Within r²SCAN+D3(BJ), Te substituting for Se (site 3 of 4) in Mo3ReS4Se4 (P3m1) (1 in 12) is found to have a lattice parameter a of 3.247 angstrom, a c of 25.28 angstrom, an average bond length at the dopant site (3 nearest neighbors) of 2.696 angstrom and a per-atom volume change ΔV/V$_{0}$ of 1.216 %.
Within r²SCAN, a Sn-for-Ga substitution (Sn$_{\mathrm{Ga}}$) in Ta$_{2}$MoGa (P4/mmm) (1 out of 8) is found to have a lattice parameter a of 3.362 angstrom, a c of 5.922 angstrom, an average bond length at the dopant site (14 nearest neighbors) of 3.017 angstrom and a per-atom volume change ΔV/V$_{0}$ of 1.223 %.
Within r²SCAN, a Ge-for-As substitution (Ge$_{\mathrm{As}}$) (site 3 of 5) in Ga$_{7}$P$_{2}$As$_{5}$ (Cm) (1 out of 10) is found to have a lattice parameter a of 17.39 angstrom, a length of lattice vector b of 3.934 angstrom, a c of 9.727 angstrom, an average bond length at the dopant site (4 nearest neighbors) of 2.430 angstrom and a per-atom volume change ΔV/V$_{0}$ of 0.131 %.
MnSnSb$_{2}$O$_{8}$ (Cmmm) was studied in r²SCAN (remark: not the ground state), where its lattice parameter a equals 6.580 angstrom, its length of lattice vector b equals 6.855 angstrom, its c equals 6.319 angstrom, its theoretical density equals 6.352 g/cm3, its mean nearest-neighbor separation equals 2.003 angstrom and its minimum distance between any two atoms equals 1.959 angstrom.
CuGa2AsTe2 (F222) was studied in r²SCAN, where its lattice parameter a equals 5.883 angstrom, its length of lattice vector b equals 5.884 angstrom, its c equals 17.85 angstrom, its theoretical density equals 5.731 g/cm3, its mean nearest-neighbor separation equals 2.517 angstrom and its average distance between Cu and its 4 nearest neighbours equals 2.545 angstrom.
Within r²SCAN, La$_{14}$InSn (P4/mmm) is found to have a lattice parameter a of 7.228 angstrom and a c of 10.59 angstrom.
Within r²SCAN, Ni$_{3}$Au$_{2}$CuSn$_{6}$ (P$\bar{3}$m1) is found to have a lattice parameter a of 4.084 angstrom, a c of 15.72 angstrom, a theoretical density of 9.841 g/cm3, a mean nearest-neighbor separation of 2.598 angstrom and a minimum distance between any two atoms of 2.504 angstrom.
Hf$_{2}$NiAs (P2$_{1}$/m) was studied in r²SCAN, where its lattice parameter a equals 5.256 angstrom, its length of lattice vector b equals 3.647 angstrom, its c equals 7.536 angstrom, its theoretical density equals 11.95 g/cm3, its mean nearest-neighbor separation equals 2.534 angstrom and its average distance between As and its 2 nearest neighbours equals 2.397 angstrom.
An Al-for-Mg substitution (Al$_{\mathrm{Mg}}$) in MgZr$_{4}$Cu (P4/mmm) (1 out of 4) was studied in r²SCAN, where its lattice parameter a equals 3.190 angstrom, its c equals 12.31 angstrom, its average bond length at the dopant site (12 nearest neighbors) equals 3.157 angstrom and its per-atom volume change ΔV/V$_{0}$ equals -2.015 %.
Within r²SCAN, a Pd-for-Ir substitution (Pd$_{\mathrm{Ir}}$) (12-fold site) in Hf$_{3}$Ir$_{5}$B$_{2}$ (P4/mbm) (5% Pd-doped) is found to have a lattice parameter a of 9.222 angstrom, a c of 3.390 angstrom, an average bond length at the dopant site (2 nearest neighbors) of 2.404 angstrom and a per-atom volume change ΔV/V$_{0}$ of 0.134 %.
Within r²SCAN+rVV10, Cd substituting for Ta (site 1 of 2) in 6R-TaSe2 (R3m) (1 in 8) is found to have a lattice parameter a of 3.526 angstrom, an average bond length at the dopant site (6 nearest neighbors) of 2.691 angstrom and a per-atom volume change ΔV/V$_{0}$ of 3.347 %.
Ag3Sn (Imm2) was studied in r²SCAN, where its lattice parameter a equals 3.186 angstrom, its length of lattice vector b equals 9.404 angstrom, its c equals 5.075 angstrom, its theoretical density equals 9.660 g/cm3, its mean nearest-neighbor separation equals 2.909 angstrom and its minimum distance between any two atoms equals 2.904 angstrom. When Ag3Sn (Cu3Ti type (oP8), Pmmn) is measured, the density is 9.93 g/cm³.
Within r²SCAN, Cr substituting for Nb in TiNb2Mo3 (P4/mmm) (1 in 8) is found to have a lattice parameter a of 3.182 angstrom, a c of 9.534 angstrom, an average bond length at the dopant site (8 nearest neighbors) of 2.708 angstrom and a per-atom volume change ΔV/V$_{0}$ of -1.569 %.
Within r²SCAN, a Te-for-S substitution (Te$_{\mathrm{S}}$) (site 1 of 3) in BeLa$_{3}$AlS$_{7}$ (P6$_{3}$) (1 out of 28) is found to have a lattice parameter a of 10.25 angstrom, a c of 6.039 angstrom, a mean dopant–nearest-neighbour distance of 2.362 angstrom and a per-atom volume change ΔV/V$_{0}$ of 1.864 %.
A Sb-for-Sn substitution (Sb$_{\mathrm{Sn}}$) in SnGe$_{5}$SeTe$_{5}$ (P1) (1 out of 4) was studied in GGA-PBEsol, where its lattice parameter a equals 4.176 angstrom, its length of lattice vector b equals 7.232 angstrom, its c equals 11.25 angstrom, its average bond length at the dopant site (6 nearest neighbors) equals 3.029 angstrom and its per-atom volume change ΔV/V$_{0}$ equals -0.428 %.
Within r²SCAN, NaBa3Nb2O9 (P-3m1) is found to have a lattice parameter a of 5.893 angstrom and a c of 7.304 angstrom.
tantalum disulfide (C2/m) was studied in rVV10, where its lattice parameter a equals 5.900 angstrom, its length of lattice vector b equals 3.403 angstrom, its c equals 12.22 angstrom, its theoretical density equals 6.731 g/cm3, its mean nearest-neighbor separation equals 2.498 angstrom and its average distance between S and its 3 nearest neighbours equals 2.498 angstrom. In experiments on TaS2 (hexagonal, P63/mmc), the density is 6.86 g/cm³.
Within r²SCAN, Nb substituting for Ir in IrO2 (P42/mnm) (1 in 8) is found to have a lattice parameter a of 4.536 angstrom, a c of 3.149 angstrom, an average bond length at the dopant site (6 nearest neighbors) of 1.982 angstrom and a per-atom volume change ΔV/V$_{0}$ of 1.775 %.
N substituting for O in NaLiSeO4 (I-4) (6.25% N) was studied in HSE, where its lattice parameter a equals 5.253 angstrom, its c equals 7.728 angstrom, its mean dopant–nearest-neighbour distance equals 1.738 angstrom and its per-atom volume change ΔV/V$_{0}$ equals 1.247 %.
Within GGA-PBEsol, PdSnS (Pca2$_{1}$) is found to have a lattice parameter a of 6.123 angstrom, a length of lattice vector b of 6.116 angstrom, a c of 6.092 angstrom, a theoretical density of 7.488 g/cm3, a mean nearest-neighbor separation of 2.473 angstrom and a minimum distance between any two atoms of 2.451 angstrom.
Be substituting for P in Ag3PSe4 (Pmn21) (1 in 4) was studied in r²SCAN, where its lattice parameter a equals 7.856 angstrom, its length of lattice vector b equals 7.330 angstrom, its c equals 6.673 angstrom, its average bond length at the dopant site (4 nearest neighbors) equals 2.204 angstrom and its per-atom volume change ΔV/V$_{0}$ equals -1.478 %.
A (10$\bar{1}$0) slab of Sr$_{2}$CaAg$_{6}$ (~7 Å thick ({11-20} of the parent hexagonal lattice)) was studied in GGA-PBEsol, where its lattice parameter a equals 3.832 angstrom, its length of lattice vector b equals 8.160 angstrom, its mean nearest-neighbor separation equals 2.868 angstrom and its out-of-plane distance between the outermost atoms equals 4.614 angstrom.
A Na-for-Ca substitution (Na$_{\mathrm{Ca}}$) in CaIrInGa$_{2}$Al (Pmma) (1 out of 4) was studied in r²SCAN, where its lattice parameter a equals 7.809 angstrom, its length of lattice vector b equals 4.153 angstrom, its c equals 7.145 angstrom, its average bond length at the dopant site (13 nearest neighbors) equals 3.236 angstrom and its per-atom volume change ΔV/V$_{0}$ equals -0.333 %.
CrPd$_{5}$Au$_{6}$ (Immm) was studied in r²SCAN (remark: not the ground state), where its lattice parameter a equals 4.035 angstrom, its length of lattice vector b equals 7.973 angstrom, its c equals 12.07 angstrom, its theoretical density equals 15.11 g/cm3, its mean nearest-neighbor separation equals 2.811 angstrom and its minimum distance between any two atoms equals 2.798 angstrom.